First-principles data

[r²SCAN+rVV10] rock-salt lead(II) sulfide, tin substituting for sulfur (remark: the spin is unsure): unpaired electrons (charge +4) = 0.0
[r2SCAN] MgO2Zn [Pmc2_1, No. 26], molybdenum substituting for zinc, alloy with ordered site occupancies (remark: the spin is unsure): unpaired electrons (charge +4) = 0.0, unpaired electrons (charge +3) = 1, unpaired electrons (charge +2) = 2, local moment on the Mo atom (charge +3, in its PAW sphere) = 0.83 μB, local moment on the Mo atom (charge +2, in its PAW sphere) = 1.65 μB
[r²SCAN+rVV10] MgSe2Zn [P-4m2, No. 115], silver substituting for zinc, alloy with ordered site occupancies: unpaired electrons (charge 0) = 1, unpaired electrons (charge -1) = 0.0
[r2SCAN] GeSi3 [P-4m2, No. 115], nickel substituting for germanium, alloy with ordered site occupancies: unpaired electrons (charge +1) = 1, local moment on the Ni atom (charge +1, in its PAW sphere) = 0.27 μB